First-principles data

intermetallic SrCaPd8Sn4 [I422, No. 97]
functional: SevenNet-0 (machine-learned potential)
min. optical phonon freq. at Γ (imag. as negative): 43.61 cm⁻¹

magnesium silver chloride (MgAgCl3) [P2_1/m, No. 11]
functional: DFT-r2SCAN
formation enthalpy: -1.51 eV atom⁻¹

beta-KrF2 [P42/mnm], at 2 GPa
functional: r2SCAN+D3(BJ)
min. optical phonon freq. at Γ (imag. as negative): 36.58 cm⁻¹

tungsten aluminum sulfide (WAlS4) [C2/m, No. 12]
functional: DFT-r2SCAN
median energy of optical transitions: 2.302 eV

AsSb2Te [R-3m, No. 166]
functional: DFT-PBEsol
remark: doubtful
density of states within about 0.2 eV of the Fermi energy: 0.589 states/eV per atom
average v_F: 10.29 10⁵ m/s

Bi2CaO6Si [R3, No. 146]
functional: SCAN
remark: doubtful: it includes the strain energy of another functional's geometry
formation enthalpy: -2.10 eV atom⁻¹

rhenium chloride (ReCl6) [P-31m, No. 162]
functional: r2SCAN+rVV10
a-axis lattice constant: 5.921 Å
c-axis lattice parameter: 5.435 Å
mass density: 4.015 g/cm3
mean nearest-neighbor separation: 2.283 Å
shortest center-to-vertex distance in the Re coordination polyhedron: 2.283 Å
longest Re bond length in the first coordination shell: 2.283 Å

MnGa2SbO8 [Cmmm]
functional: r2SCAN+rVV10
density of states within about 0.4 eV of the Fermi energy: 0.264 states/eV per atom
spin polarisation in the vicinity of the Fermi level: 73.71 %
largest local spin magnetic moment μ_spin: 2.430 Bohr magnetons

CV2 [P-3m1, No. 164], ε_[0001] = +2.4%, uniaxial
functional: DFT-HSE06
calculated energy gap: 0.00 eV
measured: unstrained VC0.5 (alloy, orthorhombic, Pbcn): band gap 0 eV (a metal, no gap)

intermetallic Mn3Pb [Pm-3m, No. 221]
functional: PET-OMat-S (machine-learned potential)
remark: not the ground state
Hill shear modulus: 36.60 GPa
modulus of elasticity (Hill average): 82.40 GPa
second-order elastic constant C11: 66.39 GPa
second-order elastic constant C12: 21.86 GPa
second-order elastic constant C44: 51.06 GPa
Poisson's ratio (Voigt–Reuss–Hill average): 0.126

scheelite LuNbO4 [I41/a], +2.4% biaxial strain in the (001) plane, other dimensions held
functional: DFT-HSE06
calculated smallest direct gap: 5.520 eV
avg. in-plane stress (+ = tension): 8.449 GPa

BrFPb [Cmcm, No. 63], initial space group P21/m
functional: PET-MAD-S 1.6 (machine-learned potential)
remark: doubtful: it includes the strain energy of another functional's geometry
structural energy difference relative to the Cmcm form: 0.03 meV/atom